compound  space group  method  remark  result
Cd6Zr7Tc(BO3)14  R-3  DFT (r2SCAN)  the magnetic order is undecided  largest atomic moment 3.60 μB; magnetisation 0.08 T; lead of parallel spins over the best other order -1 meV per magnetic atom
ReCoP  Pnma  DFT (r2SCAN)  -  largest atomic moment 0.82 μB; magnetisation 0.32 T; size of the spin polarisation at Fermi level 9 %; lead of parallel spins over the best other order 16 meV per magnetic atom
TlSnNb2S4  P-3m1  r²SCAN+rVV10  the magnetic order is undecided  largest atomic moment 0.14 μB; magnetisation 0.02 T; size of the spin polarisation at Fermi level 19 %; lead of parallel spins over the best other order 0.0 meV per magnetic atom
YNiPt2  P6_3/mmc  DFT (r2SCAN)  -  largest atomic moment 0.84 μB; magnetisation 0.16 T; size of the spin polarisation at Fermi level 36 %; lead of parallel spins over the best other order 9 meV per magnetic atom
Ba3CdFe4(SO4)8  P1  r²SCAN+U  the magnetic order is undecided  largest atomic moment 3.48 μB; magnetisation 0.14 T; lead of parallel spins over the best other order 0.0 meV per magnetic atom
Ni3Pt8Cu  P-3m1  DFT (r2SCAN)  -  largest atomic moment 1.17 μB; magnetisation 0.00 T; size of the spin polarisation at Fermi level 0.00 %; lead of parallel spins over the best other order -36 meV per magnetic atom
Mn3Fe8Si5  Pm-3m  DFT (r2SCAN)  -  largest atomic moment 2.88 μB; magnetisation 0.00 T; size of the spin polarisation at Fermi level 0.00 %; lead of parallel spins over the best other order -29 meV per magnetic atom
ZrMn2Fe4Sn6  Cmmm  DFT (r2SCAN)  -  largest atomic moment 3.43 μB; magnetisation 0.00 T; size of the spin polarisation at Fermi level 0.00 %; lead of parallel spins over the best other order -7 meV per magnetic atom
K2Cu7Sn2O12  C2/m  r²SCAN+U+rVV10  -  largest atomic moment 0.72 μB; magnetisation 0.00 T; lead of parallel spins over the best other order -3 meV per magnetic atom
Ti21Mo7N30  P-31m  DFT (r2SCAN)  the magnetic order is undecided  largest atomic moment 0.59 μB; magnetisation 0.02 T; size of the spin polarisation at Fermi level 8 %; lead of parallel spins over the best other order 0.0 meV per magnetic atom
GdSi23O47F  P1  DFT (r2SCAN)  the magnetic order is undecided  largest atomic moment 6.76 μB; magnetisation 0.09 T; lead of parallel spins over the best other order 0.0 meV per magnetic atom
Co19Ir5  P-6m2  DFT (r2SCAN)  -  largest atomic moment 2.01 μB; magnetisation 1.64 T; size of the spin polarisation at Fermi level 59 %; lead of parallel spins over the best other order 70 meV per magnetic atom
Ti6AlGeN2  Fm-3m  DFT (r2SCAN)  the magnetic order is undecided  largest atomic moment 0.37 μB; magnetisation 0.00 T; size of the spin polarisation at Fermi level 0.00 %; lead of parallel spins over the best other order -4 meV per magnetic atom
BaSc2Os  P4/nmm  DFT (r2SCAN)  -  largest atomic moment 0.07 μB; magnetisation 0.00 T; size of the spin polarisation at Fermi level 0.00 %; lead of parallel spins over the best other order -23.6 meV per magnetic atom
FeB3  C2/m  DFT (r2SCAN)  the magnetic order is undecided  largest atomic moment 0.69 μB; magnetisation 0.00 T; size of the spin polarisation at Fermi level 0.00 %; lead of parallel spins over the best other order -4 meV per magnetic atom
vanadium(II) phosphate  P4_332  DFT (r2SCAN)  -  largest atomic moment 2.10 μB; magnetisation 0.00 T; lead of parallel spins over the best other order -275 meV per magnetic atom
WNi3P12  R-3  DFT (r2SCAN)  the magnetic order is undecided  largest atomic moment 0.25 μB; magnetisation 0.01 T; size of the spin polarisation at Fermi level 27 %; lead of parallel spins over the best other order 3 meV per magnetic atom
titanium monoarsenide  Fm-3m  DFT (r2SCAN)  -  largest atomic moment 0.39 μB; magnetisation 0.00 T; size of the spin polarisation at Fermi level 0.00 %; lead of parallel spins over the best other order -7.5 meV per magnetic atom
KMn5Ge3  I4/mmm  DFT (r2SCAN)  the magnetic order is undecided  largest atomic moment 3.81 μB; magnetisation 0.29 T; size of the spin polarisation at Fermi level 3 %; lead of parallel spins over the best other order -118 meV per magnetic atom
GdSc22CrTe12Se24  Pm  r²SCAN+rVV10  the magnetic order is undecided  largest atomic moment 6.97 μB; lead of parallel spins over the best other order -1 meV per magnetic atom
TaMoSe2S2  P2/c  DFT (r2SCAN)  the magnetic order is undecided  largest atomic moment 0.25 μB; magnetisation 0.00 T; size of the spin polarisation at Fermi level 0.00 %; lead of parallel spins over the best other order -1 meV per magnetic atom
CuOsO4  P2/c  DFT (r2SCAN)  -  largest atomic moment 0.55 μB; magnetisation 0.18 T; size of the spin polarisation at Fermi level 70 %
Ba7CuNb16O48  P1  r²SCANh  the magnetic order is undecided  largest atomic moment 0.67 μB; magnetisation 0.01 T
MnCo3B2  Fmm2  DFT (r2SCAN)  -  largest atomic moment 2.82 μB; magnetisation 1.45 T; size of the spin polarisation at Fermi level 21 %; lead of parallel spins over the best other order 72 meV per magnetic atom